crystal & case & theory & remark & Bader charge of Kr [e] & largest displacement of an atom of the glass [Å] & strain energy of the glass [eV] \\
\hline
GeSe₂ in non-crystalline form & one Kr atom, at one cell's lowest site, centred 1.89 Å from the nearest atom of the undisturbed glass, closest contact Kr to Se 3.53 Å, at rest & r2SCAN+rVV10 & a learned potential made the glass; counted from a lower form of the glass & -0.02 & 2.05 & 0.04 \\